DFT results

With DFT (r2SCAN), we obtain for rhombohedral NiMoH6 (space group R-3m, rhombohedral) an incompressibility of 157 GPa. Calculations on trigonal InGaNSb (space group P3m1, trigonal) with SevenNet-l3i5 (machine-learned potential) yield an incompressibility of 55 GPa. Calculations on Cs6O2ClBr (space group Cmmm) with MACE-MPA-0 (machine-learned potential) yield an incompressibility of 17 GPa. With PET-OMAD-S (machine-learned potential), we obtain for Ge4Si7C (space group Pm) an incompressibility of 90 GPa. With DFT (r2SCAN), we obtain for trigonal BaRhO6Br (space group P312, trigonal) an incompressibility of 102 GPa. With PBEsol+D3, we obtain for cubic Rb2MgCdF6 (space group Fm-3m, cubic) an incompressibility of 68 GPa. Calculations on tetragonal ScPt3Ge (space group P4mm, tetragonal) with hybrid DFT (HSE06) yield an incompressibility of 137 GPa. Calculations on BAl3P3As (space group P3m1) with GFN1-xTB (tight binding) yield an incompressibility of 84 GPa. Calculations on cubic YAgCuGa (space group F-43m, cubic) with PET-OMat-S (machine-learned potential) yield an incompressibility of 82 GPa. With MACE-MPA-0 (machine-learned potential), we obtain for tetragonal Mg5Zr4 (space group I4/mmm, tetragonal) an incompressibility of 51 GPa. Calculations on rhombohedral Mn3CdO4 (space group R-3m, rhombohedral) with DFT (r2SCAN) yield an incompressibility of 161 GPa. With DFT-PBEsol, we obtain for tetragonal BaCoRhP2 (space group I-4m2, tetragonal) an incompressibility of 95 GPa. Calculations on hexagonal IrPb (space group P63/mmc, hexagonal) with optB88-vdW yield an incompressibility of 131 GPa. Calculations on orthorhombic TiRh (space group Pmma, orthorhombic) with PET-OMAD-S (machine-learned potential) yield an incompressibility of 187 GPa. Calculations on TiCoCuZn (space group F-43m) with DFT-PBEsol yield an incompressibility of 170 GPa. Calculations on orthorhombic GaVO4 (space group Pnc2, orthorhombic) with DFT-PBEsol yield an incompressibility of 191 GPa. With PET-MAD-S 1.6 (machine-learned potential), we obtain for rhombohedral K5HCl4 (space group R-3m, rhombohedral) an incompressibility of 18 GPa. Calculations on InAl3SbAs3 (space group Pmm2) with DFT (r2SCAN) yield an incompressibility of 66 GPa. With DFT-PBEsol, we obtain for LaAu4Al3 (space group P4/mmm) (on the lattice of LaAu4Ga3) an incompressibility of 105 GPa. Calculations on Cr2NiPt5 (space group I4/mmm) with DFT-PBEsol yield an incompressibility of 254 GPa. Calculations on tetragonal Cr4MgGa (space group P4/nmm, tetragonal) with DFT-PBEsol (remark: not the ground state; doubtful) yield an incompressibility of 140 GPa. With DFT-PBEsol, we obtain for cubic Ag3TlZrS4 (space group P-43m, cubic) an incompressibility of 42 GPa. Calculations on Ru5Ni (space group Cmmm) with DFT-PBEsol yield an incompressibility of 320 GPa. With SevenNet-0 (machine-learned potential), we obtain for rhombohedral Mg2AgO6I (space group R3, rhombohedral) (R3 order with 88% unlike pairs) an incompressibility of 101 GPa.